We ran DFT (r2SCAN) on CaPtIn3 (Pnma) and found that its states at Fermi level with spin-orbit coupling is 0.26 per eV per atom.

When Sr3Ca2Sb3 (P63/mcm) is calculated with r2SCAN+rVV10, the nearest neighbours (Sr–Sb) is 3.23 Å and the nearest neighbours (Ca–Sb) is 3.39 Å.